Simulation summary

At the DFT-r2SCAN level, Nd2Co5B2 [Cmcm] shows a non-4f contribution to the total magnetic moment of 1.58 μB per formula unit, a non-4f contribution to the magnetisation of 0.16 T and a Fermi-level spin polarization in percent (4f moments excluded) of -5.

At the r2SCAN+rVV10 level, Ho5PdBi2 [Pnma] shows a non-4f contribution to the total magnetic moment of 1.01 μB per formula unit, a non-4f contribution to the magnetisation of 0.054 T and a Fermi-level spin polarization in percent (4f moments excluded) of 6.

According to DFT-r2SCAN, Sm3Ga2 [I4/mcm] has a non-4f contribution to the total magnetic moment of 0.00 μB per formula unit.

At the DFT-r2SCAN level, LiNd2Si2 [P4/mbm] shows a non-4f contribution to the total magnetic moment of 0.86 μB per formula unit, a non-4f contribution to the magnetisation of 0.083 T and a Fermi-level spin polarization in percent (4f moments excluded) of -32.

According to DFT-r2SCAN, BaTm2CuO5 [Pnma] has a non-4f contribution to the total magnetic moment of 0.00 μB per formula unit.

According to DFT-r2SCAN, PrCoSb2 [P4/nmm] has a non-4f contribution to the total magnetic moment of 0.00 μB per formula unit.

According to r2SCAN+rVV10, Pr5Bi3 [P63/mcm] has a non-4f contribution to the total magnetic moment of 0.00 μB per formula unit.

According to DFT-r2SCAN, Dy5Tc2O12 [C2/m] has a non-4f contribution to the total magnetic moment of 0.00 μB per formula unit.

At the r2SCAN+U level, Ba2ErCu3O6 [P4/mmm] shows a non-4f contribution to the total magnetic moment of 0.00 μB per formula unit.

At the DFT-r2SCAN level, Dy2Mn3Si5 [P4/mnc] shows a non-4f contribution to the total magnetic moment of 1.75 μB per formula unit, a non-4f contribution to the magnetisation of 0.13 T and a Fermi-level spin polarization in percent (4f moments excluded) of 12.

According to r2SCAN+rVV10, Cs2Er2PaS6 [C2/m] has a non-4f contribution to the total magnetic moment of 1 μB per formula unit and a non-4f contribution to the magnetisation of 0.034 T.

At the r2SCAN+rVV10 level, C22H18CuEr2N2O18 [P-1] shows a non-4f contribution to the total magnetic moment of 1 μB per formula unit and a non-4f contribution to the magnetisation of 0.019 T.

According to DFT-r2SCAN, Ba2NdIrO6 [Fm-3m] (remark: 4f levels left out) has a non-4f contribution to the total magnetic moment of 2 μB per formula unit, a non-4f contribution to the magnetisation of 0.15 T and a Fermi-level spin polarization in percent (4f moments excluded) of -100.

At the DFT-r2SCAN level, ErCo5P3 [Pnma] shows a non-4f contribution to the total magnetic moment of 0.00 μB per formula unit.

According to DFT-r2SCAN, DyFe6Ge6 [Cmcm] has a non-4f contribution to the total magnetic moment of 0.00 μB per formula unit.

At the r2SCAN+rVV10 level, Nd2Br5 [P2_1/m] shows a non-4f contribution to the total magnetic moment of 0.00 μB per formula unit.